DFT results

According to DFT-PBEsol, Ta₂VFe₃ intermetallic (R-3m) (+4.5% biaxial strain in the (0001) plane, other dimensions held) (remark: doubtful) has a magnetocrystalline anisotropy energy E_MCA (positive favors an easy axis) of 0.312 meV/atom and a magnetocrystalline anisotropy constant K (K > 0 for an easy axis) of 3.558 MJ/m³. At the DFT-PBEsol level, Co2PtCu (P4mm) (on the lattice of Co2NiCu) (remark: doubtful) shows a magnetocrystalline anisotropy energy E_MCA (positive favors an easy axis) of -0.015 meV/atom and a magnetocrystalline anisotropy constant K (K > 0 for an easy axis) of -0.220 MJ/m³. At the DFT (LDA) level, CoPt intermetallic (P-3m1) (+0.5% biaxial strain in the (0001) plane) (remark: doubtful) shows a magnetocrystalline anisotropy energy E_MCA (positive favors an easy axis) of 0.029 meV/atom and a magnetocrystalline anisotropy constant K (K > 0 for an easy axis) of 0.359 MJ/m³. In experiments on unstrained CoPt (L1_0), the magnetic anisotropy constant is 4.9 MJ/m³ (298 K, uniaxial constant Ku). According to DFT (LDA), TaFeIrNi intermetallic (Pmmm) (remark: doubtful) has a magnetocrystalline anisotropy energy E_MCA (positive favors an easy axis) of 0.063 meV/atom and a magnetocrystalline anisotropy constant K (K > 0 for an easy axis) of 0.801 MJ/m³. According to DFT-PBEsol, Fe₃SnCd₂ intermetallic (P4/mmm) (on the lattice of Fe3GaCd2) (remark: doubtful) has a magnetocrystalline anisotropy energy E_MCA (positive favors an easy axis) of -0.097 meV/atom and a magnetocrystalline anisotropy constant K (K > 0 for an easy axis) of -1.095 MJ/m³. According to WC, Co₃Ni intermetallic (P-6m2) (at 16 GPa) (remark: doubtful: differences from other cells or methods may come from unequal k-meshes, smearings or other settings) has a magnetocrystalline anisotropy energy E_MCA (positive favors an easy axis) of 0.016 meV/atom and a magnetocrystalline anisotropy constant K (K > 0 for an easy axis) of 0.257 MJ/m³. According to DFT (LDA), 1T-VTe2 (P-3m1) (+0.5% uniaxial strain along [0001]) (remark: doubtful) has a magnetocrystalline anisotropy energy E_MCA (positive favors an easy axis) of -0.118 meV/atom and a magnetocrystalline anisotropy constant K (K > 0 for an easy axis) of -0.763 MJ/m³. At the DFT-PBEsol level, FeCoPt intermetallic (P6₃/mmc) (at 4.5 GPa) (remark: doubtful) shows a magnetocrystalline anisotropy energy E_MCA (positive favors an easy axis) of -2.755 meV/atom and a magnetocrystalline anisotropy constant K (K > 0 for an easy axis) of -36.09 MJ/m³. At the DFT (LDA) level, FeMnPt3Ni (P4mm) (at 6 GPa) (remark: not the ground state; doubtful) shows a magnetocrystalline anisotropy energy E_MCA (positive favors an easy axis) of 0.194 meV/atom and a magnetocrystalline anisotropy constant K (K > 0 for an easy axis) of 2.416 MJ/m³. According to DFT (LDA), CuFeBi intermetallic (P4/nmm) (+1.6% uniaxial strain along [001]) (remark: doubtful) has a magnetocrystalline anisotropy energy E_MCA (positive favors an easy axis) of -0.321 meV/atom and a magnetocrystalline anisotropy constant K (K > 0 for an easy axis) of -3.165 MJ/m³. According to DFT-PBEsol, Pd₆NiBi intermetallic (P4/mmm) (+2% uniaxial strain along [001]) (remark: doubtful) has a magnetocrystalline anisotropy energy E_MCA (positive favors an easy axis) of -0.053 meV/atom. At the DFT (LDA) level, RuFeIr4 (Pmmm) (remark: doubtful) shows a magnetocrystalline anisotropy energy E_MCA (positive favors an easy axis) of -0.251 meV/atom and a magnetocrystalline anisotropy constant K (K > 0 for an easy axis) of -3.073 MJ/m³. At the DFT (LDA) level, Ni3Li (Pmm2) shows a magnetocrystalline anisotropy energy E_MCA (positive favors an easy axis) of 0.005 meV/atom, a magnetocrystalline anisotropy constant K (K > 0 for an easy axis) of 0.081 MJ/m³, an orbital magnetic moment of the most magnetic element of 0.031 μ_B, a Poisson's ratio from the Hill-averaged bulk and shear moduli of 0.321, a v_L (polycrystal) of 5.894 km s⁻¹ and a S-wave velocity of the polycrystalline material of 3.027 km s⁻¹. According to DFT-PBEsol, Mn2PtPd (Pmmm) (remark: not the ground state; doubtful) has a magnetocrystalline anisotropy energy E_MCA (positive favors an easy axis) of -0.276 meV/atom and a magnetocrystalline anisotropy constant K (K > 0 for an easy axis) of -3.073 MJ/m³. According to DFT (LDA), FePt₂Zn intermetallic (P4/mmm) (+2.4% biaxial strain in the (001) plane, other dimensions held) (remark: doubtful) has a magnetocrystalline anisotropy energy E_MCA (positive favors an easy axis) of 0.045 meV/atom and a magnetocrystalline anisotropy constant K (K > 0 for an easy axis) of 0.521 MJ/m³. According to rVV10, RhNi₄ intermetallic (I4/mmm) (+2% biaxial strain in the (001) plane, other dimensions held) (remark: doubtful: the k-mesh, or the interpolation on it, may be too coarse) has a magnetocrystalline anisotropy energy E_MCA (positive favors an easy axis) of 0.092 meV/atom and a magnetocrystalline anisotropy constant K (K > 0 for an easy axis) of 1.187 MJ/m³. At the DFT-PBEsol level, CoPt₂Pd intermetallic (P4/mmm) (remark: doubtful) shows a magnetocrystalline anisotropy energy E_MCA (positive favors an easy axis) of 1.039 meV/atom and a magnetocrystalline anisotropy constant K (K > 0 for an easy axis) of 12.02 MJ/m³. According to DFT (LDA), Tl2LiMnH6 (P-3m1) (on the lattice of Cs2LiMnH6) (remark: doubtful) has a magnetocrystalline anisotropy energy E_MCA (positive favors an easy axis) of -0.106 meV/atom and a magnetocrystalline anisotropy constant K (K > 0 for an easy axis) of -1.147 MJ/m³. At the DFT-PBEsol level, iron cobalt platinum nitride (FeCo₂PtN) (P4/mmm) (-1% biaxial strain in the (001) plane) (remark: doubtful) shows a magnetocrystalline anisotropy energy E_MCA (positive favors an easy axis) of -0.055 meV/atom and a magnetocrystalline anisotropy constant K (K > 0 for an easy axis) of -0.839 MJ/m³. At the DFT (LDA) level, VFeCoNi intermetallic (Pmmm) (remark: doubtful) shows a magnetocrystalline anisotropy energy E_MCA (positive favors an easy axis) of -0.002 meV/atom and a magnetocrystalline anisotropy constant K (K > 0 for an easy axis) of -0.037 MJ/m³. At the WC level, L10 FePt (P4/mmm) (at 8 GPa) (remark: doubtful: differences from other cells or methods may come from unequal k-meshes, smearings or other settings) shows a magnetocrystalline anisotropy energy E_MCA (positive favors an easy axis) of 1.513 meV/atom and a magnetocrystalline anisotropy constant K (K > 0 for an easy axis) of 18.45 MJ/m³. In experiments on FePt (face-centered tetragonal, P4/mmm) at ambient pressure, the magnetic anisotropy constant is 7 MJ/m³. At the DFT-PBEsol level, MnCo₃Fe₂Ni₂ intermetallic (P-4m2) (on the lattice of MnCo3Pt2Ni2) (remark: doubtful) shows a magnetocrystalline anisotropy energy E_MCA (positive favors an easy axis) of -0.042 meV/atom. At the DFT (LDA) level, VMnCoPd intermetallic (Pmmm) (remark: doubtful) shows a magnetocrystalline anisotropy energy E_MCA (positive favors an easy axis) of -0.025 meV/atom, a magnetocrystalline anisotropy constant K (K > 0 for an easy axis) of -0.350 MJ/m³, an orbital magnetic moment of the most magnetic element of 0.020 μ_B, a Poisson's ratio from the Hill-averaged bulk and shear moduli of 0.259, a v_L (polycrystal) of 6.644 km s⁻¹ and a S-wave velocity of the polycrystalline material of 3.790 km s⁻¹. According to DFT-PBEsol, Co₄Pt₅Cu intermetallic (P4/mmm) (+1% biaxial strain in the (001) plane) (remark: doubtful) has a magnetocrystalline anisotropy energy E_MCA (positive favors an easy axis) of 0.358 meV/atom and a magnetocrystalline anisotropy constant K (K > 0 for an easy axis) of 4.379 MJ/m³. At the DFT-PBEsol level, MnCoZn2 (I4/mmm) (at 3 GPa) (remark: doubtful) shows a magnetocrystalline anisotropy energy E_MCA (positive favors an easy axis) of 0.091 meV/atom and a magnetocrystalline anisotropy constant K (K > 0 for an easy axis) of 1.209 MJ/m³. According to DFT-PBEsol, Sc3CoIn2 (P4/mmm) (at 5 GPa) (remark: doubtful: differences from other cells or methods may come from unequal k-meshes, smearings or other settings) has a magnetocrystalline anisotropy energy E_MCA (positive favors an easy axis) of 0.000 meV/atom and a magnetocrystalline anisotropy constant K (K > 0 for an easy axis) of -0.001 MJ/m³. At the DFT-PBEsol level, VIrCoNi intermetallic (Pmmm) (remark: doubtful) shows a magnetocrystalline anisotropy energy E_MCA (positive favors an easy axis) of -0.047 meV/atom and a magnetocrystalline anisotropy constant K (K > 0 for an easy axis) of -0.647 MJ/m³. At the DFT-PBEsol level, CrAu₃ intermetallic (Pm-3m) (-1% biaxial strain in the (001) plane) (remark: doubtful) shows a magnetocrystalline anisotropy energy E_MCA (positive favors an easy axis) of 0.058 meV/atom. At the DFT (LDA) level, MnAu₅Ag₂ intermetallic (I4/mmm) (remark: doubtful) shows a magnetocrystalline anisotropy energy E_MCA (positive favors an easy axis) of -0.150 meV/atom and a magnetocrystalline anisotropy constant K (K > 0 for an easy axis) of -1.501 MJ/m³. At the DFT (LDA) level, Hf2MnCo3 (R-3m) (-1.5% biaxial strain in the (0001) plane) (remark: doubtful) shows a magnetocrystalline anisotropy energy E_MCA (positive favors an easy axis) of -0.155 meV/atom, a magnetocrystalline anisotropy constant K (K > 0 for an easy axis) of -1.977 MJ/m³, an orbital magnetic moment of the most magnetic element of -0.006 μ_B, an E(ε) − E(0) of 6.525 meV/atom and an average in-plane normal stress (+ tensile, − compressive) of -5.601 GPa. At the DFT (LDA) level, SrMnPb intermetallic (P4/nmm) (remark: not the ground state; doubtful) shows a magnetocrystalline anisotropy energy E_MCA (positive favors an easy axis) of 0.557 meV/atom and a magnetocrystalline anisotropy constant K (K > 0 for an easy axis) of 3.407 MJ/m³. At the DFT-PBEsol level, Pd₆NiAg intermetallic (P4/mmm) (+0.5% uniaxial strain along [001]) (remark: doubtful: differences from other cells or methods may come from unequal k-meshes, smearings or other settings) shows a magnetocrystalline anisotropy energy E_MCA (positive favors an easy axis) of -0.018 meV/atom and a magnetocrystalline anisotropy constant K (K > 0 for an easy axis) of -0.205 MJ/m³.